Computed values

Crystal	System	Functional	Remark	Result
the gas-phase dissociative electron attachment e⁻ + Ta(NEt2)3 → Ta(NEt2)2 + NEt2⁻	-	r2SCAN-D4//ωB97X-D3(BJ)	not checked against measurements	thermochemical threshold energy at 0 K 2.80 eV
initially bare TiN(100), after adsorbing 8.4 H per nm²	0.71 nm² cell	r2SCAN+rVV10	a rebuilt layer, which a real surface needn't reach; from a provisional projection	mean H-N ICOHP (added H bonded to 1 N) -8.83 eV; mean H-N bond order ICOBI (added H bonded to 1 N) 0.83